Calculated properties

Crystal; Symmetry; System; Functional; Remark; Result
AgGeSiP3 (010); Cm; film 3.8 angstroms in thickness; r2SCAN meta-GGA; -; calculated minimum direct energy gap 1.159 eV
FeAs4; C2/m; (110) surface, 10.5 Å film; r2SCAN meta-GGA; -; "mean nearest-neighbor separation 2.301 angstrom; distance between the top and bottom atomic planes of the slab 9.573 angstrom; shortest interatomic contact 2.186 angstrom"
ordered ZrSe0.25S0.75; I4mm; -; HSEsol; -; calculated energy gap 0.0 eV
ordered Ti2Mo0.5W0.5P2; P4/m; -; PET-OMAD-S (machine-learned potential); -; B0 180 GPa
Cs2Hg3I8; P1; Tl replacing Cs (Tl_Cs), substituted fraction x = 1/4; HSE06 hybrid DFT; -; "calculated largest gap near EF 2.727 eV; calculated gap between the highest occupied and lowest unoccupied levels 2.727 eV"
La5Pd2Ga; Fmmm; neutral native Pd interstitial (Pd_i), 32-atom supercell, referenced to the pure elements; BEEF-vdW; doubtful: it includes the strain energy of another functional's geometry; energy of formation -0.6 eV
MgCd4Te5; R3m; (11-20) surface, 4.6 Å film; DFT (PBEsol); -; electron affinity χ 3.3 eV
MgHg2S3; Cmc21; -; SCAN0; -; calculated energy gap 2.5 eV
Cu2RhSe4 (001); P2/m; film 11.4 angstroms in thickness; PET-OMat-S (machine-learned potential); -; E_surf 0.4 J/m^2
LaRh2Pt3; Cmmm; -; HSE06 hybrid DFT; -; V/N 18 Å³ per atom
Sc7Si2Te2; Imm2; In replacing Si (In_Si), substituted fraction x = 1/6; r2SCAN meta-GGA; -; density of states within about 0.4 eV of the Fermi energy 0.903 states/eV per atom
Mg2Si (10-10); P-62m; film 18.2 angstroms in thickness; r2SCAN+rVV10; doubtful: it includes the strain energy of another functional's geometry; E_surf 1.0 J/m^2
La2MoO6; I41/acd; P substituting for O (4-fold site), 1 in 24; DFT (PBEsol); doubtful; substitutional energy 7.6 eV
TiNbAlN; P-6m2; neutral vacant Al site (Va_Al) (next to 6 Al and 6 Nb), 32-atom supercell, referenced to the pure elements; r2SCAN+SOC; doubtful: it includes the strain energy of another functional's geometry; energy of formation 3.1 eV
Zr3Ge2SiN8; Imm2; neutral Ge vacancy, 28-atom cell, from the pure elements; DFT-LDA; doubtful: it includes the strain energy of another functional's geometry; energy of formation 3.1 eV
ordered Si0.5Ge0.25Sn0.25; Fmm2; Co replacing Si (Co_Si), substituted fraction x = 1/16; MS1; doubtful: it includes the strain energy of another functional's geometry; substitutional energy 1.3 eV